Calculated properties

[GGA-PBEsol] HfNbNO3 [P21] (remark: doubtful): mean bond length between the Hf site and its 7 nearest neighbours = 2.142 angstrom
[r²SCAN] ordered Zr₀.₂₅Hf₀.₇₅Si [Pm, no. 6]: mean bond length between the Hf site and its 7 nearest neighbours = 2.753 angstrom